When Hf$_{2}$ZrSiO$_{8}$ (I$\bar{4}$m2, no. 119) is calculated with DFT-PBEsol, the average volume per atom is 12 Å³/atom. We ran WC on Ba$_{2}$ZrSnO$_{6}$ (P4/mmm, no. 123) and found that its electron effective mass is 0.31 m_0.